Computed values

Calculations on BiHf23O48 in Imm2 with DFT-r2SCAN yield a crystal density of 10.45 g cm⁻³ and a crystal binding energy relative to isolated atoms of 7.59 eV atom⁻¹.

Calculations on Pr3SiBr5 in C2/m with r2SCAN+rVV10 yield a crystal density of 4.72 g cm⁻³ and a signed distance to the hull of all other phases (positive above) of 167 meV/atom.

Calculations on Ta15C13 in Immm with DFT-PBEsol yield a crystal density of 14.73 g cm⁻³, a signed distance to the hull of all other phases (positive above) of 44 meV/atom and a density of states at the Fermi level of 0.29 per eV per atom.

Calculations on Y2Bi12GeRuO24 in R-3 with DFT-r2SCAN yield a crystal density of 8.19 g cm⁻³, a signed distance to the hull of all other phases (positive above) of 91 meV/atom and a crystal binding energy relative to isolated atoms of 4.42 eV atom⁻¹.

With DFT-r2SCAN, we obtain for LaAg35 in P-6m2 a crystal density of 10.11 g cm⁻³, a signed distance to the hull of all other phases (positive above) of 42 meV/atom, a crystal binding energy relative to isolated atoms of 2.89 eV atom⁻¹ and a density of states at the Fermi level of 0.31 per eV per atom.

With DFT-r2SCAN, we obtain for Al8C3N4 in R-3m (no spin) a crystal density of 3.11 g cm⁻³ and a crystal binding energy relative to isolated atoms of 5.63 eV atom⁻¹.

Calculations on RbFe12Co14Ga4 in P4/mmm with DFT-r2SCAN yield a crystal density of 7.33 g cm⁻³, a signed distance to the hull of all other phases (positive above) of 61 meV/atom, a crystal binding energy relative to isolated atoms of 4.50 eV atom⁻¹ and a density of states at the Fermi level of 0.33 per eV per atom.

Calculations on Sc3Hf2Sn3 in Pnma with DFT-r2SCAN yield a crystal density of 7.63 g cm⁻³, a signed distance to the hull of all other phases (positive above) of 58 meV/atom, a crystal binding energy relative to isolated atoms of 4.89 eV atom⁻¹ and a density of states at the Fermi level of 0.64 per eV per atom.

With DFT-r2SCAN, we obtain for Y2HfO5 in C2/c a crystal density of 6.66 g cm⁻³ and a crystal binding energy relative to isolated atoms of 7.40 eV atom⁻¹.

With HSEsol, we obtain for CuIn26As26I in R3m a crystal density of 5.70 g cm⁻³ and a signed distance to the hull of all other phases (positive above) of 20 meV/atom.

With DFT-r2SCAN, we obtain for Hf3C2As2 in P-3m1 a crystal density of 10.70 g cm⁻³, a signed distance to the hull of all other phases (positive above) of 183 meV/atom, a crystal binding energy relative to isolated atoms of 6.52 eV atom⁻¹ and a density of states at the Fermi level of 0.43 per eV per atom.

Calculations on μ-Ta7Fe6 with DFT-r2SCAN yield a crystal density of 13.80 g cm⁻³, a signed distance to the hull of all other phases (positive above) of -6 meV/atom, a crystal binding energy relative to isolated atoms of 6.53 eV atom⁻¹ and a density of states at the Fermi level of 0.72 per eV per atom.